Computed values

r2SCAN shifted to the HSE06 gap run on orthorhombic LiMgAsO4 (#62) finished: refractive index at 589 nm (along a) = 1.69, refractive index at 589 nm (along b) = 1.68, refractive index at 589 nm (along c) = 1.75
DFT (r2SCAN) run on tetragonal Sc4Pd5Al (#123) finished: volume = 17 Å³/atom
DFT (r2SCAN) run on orthorhombic HfFeSi2 (#71) finished: theoretical band gap with spin-orbit coupling = 0.00 eV
DFT (r2SCAN) run on LaAgAl4 (C2/m) finished: plasma frequency = 3.25 eV, rms Fermi velocity = 5.02 ×10⁵ m/s, resistivity times mean free path = 25.6 ×10⁻¹⁶ Ω m², lowest plasma frequency = 2.68 eV, highest plasma frequency = 3.55 eV, resistivity times mean free path along best axis = 22.4 ×10⁻¹⁶ Ω m²
DFT (r2SCAN) run on cubic potassium perchlorate (#216) finished: bulk modulus = 18 GPa; vs experiment: KClO4 (Pnma): bulk modulus = 19.3 GPa
DFT (r2SCAN) run on tetragonal Ca2LaSnO (#123) finished: states at the Fermi level = 0.58 per eV per atom
DFT (r2SCAN) run on tetragonal Ba2Ag3AlGe4 (#115) finished: states at the Fermi level = 0.37 per eV per atom
r2SCAN+rVV10 run on triclinic yttrium(III) telluride (Y2Te3) (#2) finished: electron mass (at 9° from the normal to the bc plane) = 0.39 m_e, electron mass (at 2° from b) = 0.54 m_e, electron mass (normal to the ab plane) = 11 m_e